Simulation summary

Q: What does r²SCAN give for a (001)-oriented surface of Sm3Er2Pt2Pb intermetallic (space group I-42m) (another cut)?
A: The surface energy is 0.95 J/m2.

Task: estimate the r²SCAN result for a PtTa7Nb7WO40(110) slab (space group Cm) (remark: may be polar).
Answer: surface energy 1.04 J/m2

Q: What does r²SCAN give for a (111)-oriented surface of Ta2NiOs3Rh2 intermetallic (space group P4mm) (no spin)?
A: The surface energy is 2.96 J/m2.

Task: estimate the r²SCAN result for a (103)-oriented surface of thorium titanium oxide ThTiO4 (space group I4_1/a).
Answer: surface energy 1.25 J/m2

Task: estimate the r²SCAN result for a Ca6Cd2As2S5(001) slab (space group Cmmm).
Answer: surface energy 0.53 J/m2

Q: What does r²SCAN give for a (0001)-oriented surface of cobalt germanide Co3Ge2 (space group R-3m)?
A: The surface energy is 1.37 J/m2.

Q: What does r²SCAN give for a (001)-oriented surface of zirconium aluminum silicide Zr2AlSi3 (space group Amm2)?
A: The surface energy is 1.53 J/m2.

Task: estimate the r²SCAN result for a (001)-oriented surface of thallium cobalt rhodium oxide TlCoRhO4 (space group P2_1/m).
Answer: surface energy 0.12 J/m2

Q: What does r²SCAN give for the (013) surface of MgGaCrO4 (space group Imma)?
A: The surface energy is 1.88 J/m2.

Q: What does r²SCAN give for the (190) surface of CoNi2B3 (space group Cmcm)?
A: The surface energy is 2.26 J/m2.

Q: What does r²SCAN give for a TlIn18Sb5S36(20-1) slab (space group Pm)?
A: The surface energy is 0.30 J/m2.

Task: estimate the r2SCAN+rVV10 result for a (100)-oriented surface of (CO2)(TeF6) (space group P-1).
Answer: surface energy 0.09 J/m2